With GLLB-SC, we obtain for tetragonal zirconium germanate (ZrGeO4) [I41/a] a calculated band gap of 6.9 eV. Calculations on the (111) surface plane of CaF2-type cobalt disilicide (9.3-Å-thick slab) with DFT (PBE) yield a WF of 5.2 eV. Measurements on CoSi2 (Fm-3m) find a work function of 4.4 eV (approximate mid-value of reported values). Calculations on the point defect Ga_Nb^0 in MAX-phase niobium gallium carbide (32-atom cell, chemical potentials of the pure elements) with DFT (PBEsol) yield a formation enthalpy of 3.1 eV. Calculations on the point defect Cd_Cu (4-fold site) in monoclinic Cu2ScAlO4 [P2/m] (with 25% cadmium) with DFT (PBE) yield a calculated largest energy gap near the Fermi level of 1.356 eV and a calculated energy of the lowest unoccupied state relative to the highest occupied state of 0.000 eV. Calculations on the (100) surface plane of rammelsbergite (nickel diarsenide) [Pnnm] (9.3-Å-thick slab) with DFT-LDA (remark: doubtful) yield a N(E) within ~0.2 eV of EF of 0.306 states/eV per atom. Calculations on trigonal ordered Cd0.5Mg0.5S [P3m1] with DFT-LDA yield a calculated minimum direct energy gap of 1.740 eV. With DFT (PBE), we obtain for the (010) surface plane of orthorhombic ordered W0.5Mo0.5 [Cmmm] (6.7-Å-thick slab) a N(E) within ~0.2 eV of EF of 0.868 states/eV per atom. Calculations on monoclinic Be6Te5Se [Cm] with PET-OMat-S (machine-learned potential) yield a G_Hill of 41.24 GPa, an E_VRH of 99.90 GPa, a maximum phonon frequency at Γ (simulation cell) of 509.6 cm⁻¹, an alloy formation enthalpy from the F-43m parent compounds BeSe and BeTe of 14.63 meV/atom, a Hill-averaged Poisson ratio of 0.211 and a polycrystalline P-wave velocity of 4.797 km/s. With DFT (PBEsol), we obtain for the (100) surface plane of tetragonal Cs2FI [P4/mbm] (4.4-Å-thick slab) a surface energy per unit area of 0.1 J/m2. Calculations on a 2D sheet of rhombohedral BiSbSTe2 [R3m] (2 monolayers) with PBE+D3(BJ) (remark: doubtful) yield an electron affinity (EA) of 4.6 eV. Calculations on the (010) surface plane of monoclinic ordered YSc1.5Al0.5N3 [C2/m] (9.7-Å-thick slab) with B3LYP yield an electron affinity (EA) of 1.4 eV. With r²SCAN+rVV10, we obtain for a 2D sheet of monoclinic SnPtS2Se2 [Pm] (2 monolayers) (remark: doubtful) an IP of 5.6 eV. With SCAN, we obtain for the point defect Al_Ga (site 2 of 4) in monoclinic Ga7P6As [Cm] (sublattice concentration 1/14) (remark: doubtful: it includes the strain energy of another functional's geometry) a substitution energy E_sub of -0.6 eV. Calculations on C15 TaV2 [Fd-3m] with DFT (PBE) (remark: doubtful) yield a N(E) within ~0.4 eV of EF of 1.005 states/eV per atom. Calculations on the (010) surface plane of orthorhombic WZrSi2 [Pmc21] (10.0-Å-thick slab) with r2SCAN meta-GGA yield a WF of 3.5 eV. Calculations on rhombohedral ordered Na0.5Li1.5SbNbO6 [R3] with PBE0 yield a calculated band gap of 4.8 eV. Calculations on AlB2-type yttrium diboride with DFT (PBEsol) yield a N(E) within ~0.4 eV of EF of 0.349 states/eV per atom. Calculations on the (110) surface plane of cubic indium bismuthide (InBi) [F-43m] (19.4-Å-thick slab) with DFT (PBE) yield a WF of 4.1 eV. With PBE0, we obtain for the point defect Ga_Si in monoclinic GeSiN2O [Cm] (with 25% gallium) (remark: doubtful) a calculated largest energy gap near the Fermi level of 3.440 eV, a total spin moment ms of the cell of 1 Bohr magnetons and a largest on-site spin moment of 0.343 Bohr magnetons. Calculations on the point defect N_O (site 2 of 3) in monoclinic ordered Ge0.25Si0.75O2 [C2/m] (with 6.25% nitrogen) with HSE06@PBE (remark: doubtful) yield a calculated largest energy gap near the Fermi level of 2.927 eV. With DFT (PBE), we obtain for the point defect Nb_Te in monoclinic Rb2TeSe4 [C2/m] (with 25% niobium) a total spin moment ms of the cell of 0.999 Bohr magnetons and a largest on-site spin moment of 0.699 Bohr magnetons. With r2SCAN meta-GGA, we obtain for a 2D sheet of WSeTe (remark: doubtful) an electron affinity (EA) of 4.1 eV. Calculations on rhombohedral AgHf2N3 [R-3m] with DFT (PBEsol) yield a G_Hill of 51.80 GPa, an E_VRH of 142.4 GPa, a stiffness matrix element C11 of 316.3 GPa, a stiffness matrix element C12 of 138.7 GPa and a stiffness matrix element C13 of 102.8 GPa. Calculations on ScCu2InO4 [P-3m1] with DFT (PBE) yield a formation energy from the elements of -1.7 eV/atom.